Calculations on BeIn5O8 (space group F-43m) with HSE06 hybrid DFT (remark: doubtful: it includes the strain energy of another functional's geometry) yield a formation energy of -1.6 eV/atom.